r2SCAN predicts that tetragonal In3GaSb2As2 in P-4m2 (remark: doubtful) has a Hill shear modulus of 22.90 GPa, a Hill Young's modulus EH of 59.88 GPa, a stiffness matrix element C11 of 78.32 GPa, a stiffness matrix element C12 of 37.02 GPa, a stiffness matrix element C13 of 39.29 GPa and a stiffness matrix element C33 of 78.05 GPa.

PET-OMat-S (machine-learned potential) gives cubic SrSnO3 in Pm-3m a Hill shear modulus of 86.63 GPa, a Hill Young's modulus EH of 216.0 GPa, a stiffness matrix element C11 of 274.2 GPa, a stiffness matrix element C12 of 76.18 GPa, a stiffness matrix element C44 of 79.24 GPa and a ν (Hill average) of 0.247.